First-principles data

We ran HSE06-D3(BJ)//r2SCAN+rVV10 on the reaction Zn* + 2 F* + CH3SH(g) → Zn vacancy + ZnF(SCH3)(g) + HF(g) at a top Zn atom (originally bonded to 4 F and 1 O) on fluorinated wurtzite ZnO(10-10), with 11.9 F per nm² (1.34 nm² cell) (remark: r2SCAN+rVV10 missed its lab check on which materials etch; the surface is metastable, as it has a lower form) and found that its overall reaction energy per atom removed is 2.25 eV.

We ran HSE06-D3(BJ)//r2SCAN+rVV10 on the etch reaction AlF3(s) + 2 HCOOH(g) → AlF(HCOO)2(g) + 2 HF(g) of solid AlF3 (space group R-3c) (remark: only r2SCAN+rVV10 has a lab check's verdict) and found that its overall reaction energy per atom removed is 2.92 eV.

We ran HSE06-D3(BJ)//r2SCAN+rVV10 on the reaction Zr* + 4 F* + 3 SiCl4(g) → Zr vacancy + ZrFCl3(g) + 3 SiFCl3(g) at a top Zr atom (originally bonded to 6 F) on amorphous-state ZrF4 (1.39 nm² surface cell) (remark: r2SCAN+rVV10 missed its lab check on which materials etch; one site of one small amorphous model) and found that its overall reaction energy per atom removed is 1.86 eV.

We ran rev-vdW-DF2//r2SCAN+rVV10 on the reaction Cd* + 2 F* + Al(CH3)3(g) → Cd vacancy + CdF(CH3)(g) + AlF(CH3)2(g) at a top Cd atom (originally bonded to 7 F) on CdF2(111) (1.50 nm² cell) (remark: r2SCAN+rVV10 missed its lab check on which materials etch) and found that its overall reaction energy per atom removed is 2.06 eV.